First-principles data

clean Cu(111) surface, I atom (bonded to C, and to 2 Cu of the surface) of intact adsorbed CH3I, surface concentration Γ = 1.14 nm⁻²
functional: r2SCAN+rVV10
interatomic distance between bonded I and C atoms: 2.18 Å
shortest I–Cu bond length to the surface: 2.73 Å
max. I-Cu bond length (adsorbate-substrate): 2.79 Å
z coordinate relative to the highest non-hydrogen atom of the slab without adsorbate: 2.5 Å

surface-bound CH₂N on PtSi (011) in the b < a < c axis setting, Si-terminated
functional: rev-vdW-DF2
total net Bader charge summed over the adsorbate atoms: -0.73 e
ΔΦ (after minus before adsorption) at one adsorbate per 1.58 nm²: -0.20 eV
highest harmonic vibrational frequency of the adsorbate: 2976 cm^-1